First-principles data

compound  symmetry  method  modulus of rigidity [GPa]  Young's modulus (Y) [GPa]  measured
O₃TiV  R3c, no. 161  r²SCAN  87  231  -
Li₂PdSb  F-43m, no. 216  r2SCAN+rVV10  33  87  -
CeCuNi  C2/m, no. 12  r²SCAN  24  64  -
NiTi4V7O28  R3  r²SCAN  35  88  -
potassium dititanate  C2/m, no. 12  r2SCAN+rVV10  35  89  -
Sb₃Sc₄Se  Cmmm, no. 65  PBEsol  43  108  -
LaNi₂Si  R-3m, no. 166  r²SCAN  28  78  -
413 MAX phase AlN₃Ti₄  -  PBEsol  161  386  shear modulus 127 GPa (polycrystal, under 1 vol% TiN), Young's modulus 310 GPa (polycrystal, under 1 vol% TiN)
FeTa₂₄W₇  Fmmm, no. 69  r²SCAN  74  200  -
CaCu₂O₄  I4₁/a, no. 88  r2SCAN+U  59  153  -
BiIn2Te3  Immm  r2SCAN+rVV10  19  49  -
K₂MnO₇V₂  P-42₁m, no. 113  r2SCAN+U  17  44  -
C₃Hf₈N₂  C2/m, no. 12  r²SCAN  106  266  -
GeMnTe₃  R-3, no. 148  r2SCAN+rVV10  14  36  -
BaPRbS₄  Pnma, no. 62  r²SCAN  9  24  -
K₂Mn₂C₁₂O₁₂·2H₂O  P2₁/c, no. 14  r²SCAN  13  35  -